DFT results

gaseous TiCl(NH2)3⁻ (doublet, anion of: triamidochlorotitanium) was studied in ωB97X-D3(BJ), where its largest N-Ti-N angle equals 115 degrees.